Calculations on ordered Si₀.₅Ge₀.₅ (space group I-4m2) with GFN1-xTB (tight binding) yield a volume per atom of 18 Å³ per atom.
With PET-OMat-S (machine-learned potential), we obtain for HfTiCN (space group R3m) a volume per atom of 11 Å³ per atom.
With PBEsol, we obtain for NbBGe₂ (space group P3m1) a volume per atom of 17 Å³ per atom.
With PBE, we obtain for Sn2CGe (space group P3m1) (-1% uniaxial strain along [0001]) a volume per atom of 23 Å³ per atom.
With SevenNet-0 (machine-learned potential), we obtain for Pb₂HfSnO₆ (space group I4mm) (at 6 GPa) a volume per atom of 14 Å³ per atom.
With rVV10, we obtain for Ge₂C₃ (space group R3m) (-3% biaxial strain in the (0001) plane) a volume per atom of 11 Å³ per atom.
With PET-MAD-S 1.6 (machine-learned potential), we obtain for GeSiO4 (space group Cc) (+2% biaxial strain in the (100) plane) a volume per atom of 15 Å³ per atom.
Calculations on HfTi₂W₃N₆ (space group P3m1) with PET-OMat-S (machine-learned potential) yield a volume per atom of 10 Å³ per atom.